Computed values

compound	space group	case	method	remark	result
diamond cubic Si	Fd-3m	B on Si's site next to interstitial Si, net spin 1 μB at charge 0 and 0 μB at charge -1	HISS + one-dimensional multiphonon theory with HSE06 coupling	one charge is never the lowest (negative U); such values missed their lab check badly, and real capture can be far faster	direct multiphonon capture cross-section at 300 K (electron capture at charge 0) 1.4e-14 cm²
4H-SiC	-	As–H defect pair (As_Si–H_i), k-type Si site, M = 0 μB (q = +2), M = 1 μB (q = +1), metastable structure at q = +2	HISS + one-dimensional multiphonon theory with HSE06 coupling	one charge is never the lowest (negative U); the pair isn't bound at some charges; the carrier changes its orbital on the way; one vibration describes it poorly; such values missed their lab check badly, and real capture can be far faster	direct multiphonon capture cross-section at 300 K (hole capture at charge +1) 1.8e-19 cm²
Si2N2O	#36	Co replacing Si (CoSi), total magnetic moment 6 μB for q = +1 and 5 μB for q = 0	HISS + one-dimensional multiphonon theory with HSE06 coupling	the carrier changes its orbital on the way; near or past the s-wave limit, so it only shows fast capture; such values missed their lab check badly, and real capture can be far faster	direct multiphonon capture cross-section at 300 K (hole capture at charge 0) 8.4e-14 cm²
C	#227	vacancy–H defect pair (Va_C–H_i), total magnetic moment 2 μB for q = -1 and 1 μB for q = -2	DD-r²SCAN + one-dimensional multiphonon theory with HSE06 coupling	from an extrapolated curve; other routes probably dominate; such values missed their lab check badly, and real capture can be far faster	direct multiphonon capture cross-section at 300 K (electron capture at charge -1) 1.1e-23 cm²
sapphire (Al2O3)	-	Hg replacing Al (HgAl), total magnetic moment 1 μB for q = -2 and 0 μB for q = -3	r²SCAN + one-dimensional multiphonon theory with HSE06 coupling	such values missed their lab check badly, and real capture can be far faster	direct multiphonon capture cross-section at 300 K (electron capture at charge -2) 1.4e-18 cm²
ZnGaInO4	#10	Sn–vacancy defect pair (SnGa–VIn), cations ordered, In site, first shell of 6 O with mean distance 2.19 Å, m_tot = 2 μB at q = 0 and 1 μB at q = -1	HISS + one-dimensional multiphonon theory with HSE06 coupling	one charge is never the lowest (negative U); the same atoms are lower as another defect; from an extrapolated curve; such values missed their lab check badly, and real capture can be far faster	direct multiphonon capture cross-section at 300 K (electron capture at charge 0) 1.4e-18 cm²
AlN	-	Au replacing Al (AuAl), total magnetic moment 3 μB for q = +1 and 2 μB for q = 0	r²SCAN + one-dimensional multiphonon theory with HSE06 coupling	other routes probably dominate; depends on where the coupling is taken; such values missed their lab check badly, and real capture can be far faster	direct multiphonon capture cross-section at 300 K (hole capture at charge 0) 2.8e-17 cm²
hexagonal La2O3	P-3m1	C on La's site, net spin 1 μB at charge +2 and 0 μB at charge +1	r²SCAN + one-dimensional multiphonon theory with HSE06 coupling	the same atoms are lower as another defect; the host also self-traps holes; from an extrapolated curve; such values missed their lab check badly, and real capture can be far faster	direct multiphonon capture cross-section at 300 K (hole capture at charge +1) 7.9e-21 cm²
zinc-blende GaSb	F-43m	Sb on Ga's site, net spin 0 μB at charge +2 and 1 μB at charge +1	HISS + one-dimensional multiphonon theory with HSE06 coupling	from an extrapolated curve; other routes probably dominate; such values missed their lab check badly, and real capture can be far faster	direct multiphonon capture cross-section at 300 K (electron capture at charge +2) 1e-21 cm²
MgO	-	vacant Mg site (VMg), total magnetic moment 2 μB for q = 0 and 1 μB for q = -1	DD-r²SCAN + one-dimensional multiphonon theory with HSE06 coupling	from an extrapolated curve; near or past the s-wave limit, so it only shows fast capture; such values missed their lab check badly, and real capture can be far faster	direct multiphonon capture cross-section at 300 K (hole capture at charge -1) 1.9e-13 cm²
CdTe	-	As replacing Te (AsTe), total magnetic moment 1 μB for q = 0 and 0 μB for q = -1	DD-r²SCAN + one-dimensional multiphonon theory with HSE06 coupling	one charge is never the lowest (negative U); from an extrapolated curve; near or past the s-wave limit, so it only shows fast capture; such values missed their lab check badly, and real capture can be far faster	direct multiphonon capture cross-section at 300 K (hole capture at charge -1) 6.6e-13 cm²
β-Ga2O3	-	C–vacancy defect pair (CO–VO), O sites with 4 Ga ligands, mean bond length 2.01 Å, and 3 Ga ligands, mean bond length 1.87 Å, net spin moment 1 μB when the charge is +3 and 0 μB when it is +2	HSE06 + one-dimensional multiphonon theory	one charge is never the lowest (negative U); the pair isn't bound at some charges; the host also self-traps holes; the repulsion is overstated; such values missed their lab check badly, and real capture can be far faster	direct multiphonon capture cross-section at 300 K (hole capture at charge +2) 3.9e-23 cm²; direct multiphonon capture cross-section at 450 K (hole capture at charge +2) 5.4e-22 cm²; direct multiphonon capture coefficient at 300 K (hole capture at charge +2) 2.4e-16 cm³/s; activation energy of the capture cross-section near 300 K (hole capture at charge +2) 0.18 eV
alpha-quartz SiO2	#154	C–F defect pair (CSi–FO), total magnetic moment 0 μB for q = +1 and 1 μB for q = 0, metastable configuration at q = 0	r²SCAN + one-dimensional multiphonon theory with HSE06 coupling	the carrier changes its orbital on the way; such values missed their lab check badly, and real capture can be far faster	direct multiphonon capture cross-section at 300 K (hole capture at charge 0) 7.4e-20 cm²
anatase TiO2	-	vacant Ti site (VTi), total magnetic moment 1 μB for q = -3 and 0 μB for q = -4	r²SCAN + one-dimensional multiphonon theory with HSE06 coupling	one charge is never the lowest (negative U); such values missed their lab check badly, and real capture can be far faster	direct multiphonon capture cross-section at 300 K (electron capture at charge -3) 1.9e-20 cm²
m-HfO2	-	oxygen divacancy (VO–VO), O sites with 4 Hf ligands, mean bond length 2.20 Å, and 4 Hf ligands, mean bond length 2.20 Å, net spin moment 1 μB when the charge is -1 and 0 μB when it is -2	HISS + one-dimensional multiphonon theory with HSE06 coupling	the spin is unsure; other routes probably dominate; such values missed their lab check badly, and real capture can be far faster	direct multiphonon capture cross-section at 300 K (electron capture at charge -1) 1.2e-19 cm²
wurtzite GaN	P63mc	Zn on Ga's site next to a vacancy of Ga, net spin 3 μB at charge -1 and 2 μB at charge -2	r²SCAN + one-dimensional multiphonon theory with HSE06 coupling	the spin is unsure; the pair isn't bound at some charges; from an extrapolated curve; other routes probably dominate; such values missed their lab check badly, and real capture can be far faster	direct multiphonon capture cross-section at 300 K (electron capture at charge -1) 3.3e-22 cm²; direct multiphonon capture cross-section at 300 K (hole capture at charge -2) 4.6e-18 cm²
ordered Hf0.5Zr0.5O2	#7	Ti replacing Hf (TiHf), total magnetic moment 0 μB for q = 0 and 1 μB for q = -1	DD-r²SCAN + one-dimensional multiphonon theory with HSE06 coupling	from an extrapolated curve; such values missed their lab check badly, and real capture can be far faster	direct multiphonon capture cross-section at 300 K (electron capture at charge 0) 3.7e-18 cm²
ZnTe	-	Sc replacing Zn (ScZn), total magnetic moment 0 μB for q = +1 and 1 μB for q = 0	HSE06 + one-dimensional multiphonon theory	other routes probably dominate; depends on where the coupling is taken; such values missed their lab check badly, and real capture can be far faster	direct multiphonon capture cross-section at 300 K (electron capture at charge +1) 1.8e-19 cm²; direct multiphonon capture cross-section at 150 K (electron capture at charge +1) 7.6e-21 cm²; direct multiphonon capture cross-section at 450 K (electron capture at charge +1) 8.4e-19 cm²; direct multiphonon capture coefficient at 300 K (electron capture at charge +1) 6e-12 cm³/s; activation energy of the capture cross-section near 300 K (electron capture at charge +1) 0.11 eV
BN	#216	antisite N on the B sublattice (NB), total magnetic moment 1 μB for q = +1 and 0 μB for q = 0	DD-r²SCAN + one-dimensional multiphonon theory with HSE06 coupling	depends on where the coupling is taken; such values missed their lab check badly, and real capture can be far faster	direct multiphonon capture cross-section at 300 K (hole capture at charge 0) 7.7e-24 cm²
zinc-blende GaAs	F-43m	O on As's site next to interstitial H, net spin 0 μB at charge +2 and 1 μB at charge +1	HSE06 + one-dimensional multiphonon theory	one charge is never the lowest (negative U); one vibration describes it poorly; such values missed their lab check badly, and real capture can be far faster	direct multiphonon capture cross-section at 300 K (hole capture at charge +1) 1.9e-15 cm²; direct multiphonon capture cross-section at 150 K (hole capture at charge +1) 1.5e-15 cm²; direct multiphonon capture cross-section at 450 K (hole capture at charge +1) 1.8e-15 cm²; direct multiphonon capture coefficient at 300 K (hole capture at charge +1) 2.8e-08 cm³/s; activation energy of the capture cross-section near 300 K (hole capture at charge +1) 0.00 eV
monoclinic ZrO2	-	N interstitial defect (N_i), total magnetic moment 1 μB for q = +4 and 0 μB for q = +3, metastable configuration at q = +4	DD-r²SCAN + one-dimensional multiphonon theory with HSE06 coupling	one charge is never the lowest (negative U); the host also self-traps holes; from an extrapolated curve; the repulsion is overstated; such values missed their lab check badly, and real capture can be far faster	direct multiphonon capture cross-section at 300 K (hole capture at charge +3) 3.6e-22 cm²
rutile SnO2	#136	Mo replacing Sn (MoSn), total magnetic moment 1 μB for q = +1 and 2 μB for q = 0	r²SCAN + one-dimensional multiphonon theory with HSE06 coupling	one charge would lose its carrier to a band; other routes probably dominate; depends on where the coupling is taken; such values missed their lab check badly, and real capture can be far faster	direct multiphonon capture cross-section at 300 K (hole capture at charge 0) 6.1e-20 cm²
β-Si3N4	-	C–H defect pair (C_N–H_i), on N bonded to 3 Si at 1.74 Å on average, magnetization 1 μB per cell at charge -1 and 0 μB per cell at charge -2, not the lowest-energy form at charge -2	HISS + one-dimensional multiphonon theory with HSE06 coupling	one charge is never the lowest (negative U); the pair isn't bound at some charges; such values missed their lab check badly, and real capture can be far faster	direct multiphonon capture cross-section at 300 K (electron capture at charge -1) 2.8e-21 cm²
ZnO	-	Au replacing Zn (AuZn), total magnetic moment 0 μB for q = +1 and 1 μB for q = 0	HISS + one-dimensional multiphonon theory with HSE06 coupling	a lower electronic state was found; one vibration describes it poorly; near or past the s-wave limit, so it only shows fast capture; such values missed their lab check badly, and real capture can be far faster	direct multiphonon capture cross-section at 300 K (hole capture at charge 0) 3.2e-14 cm²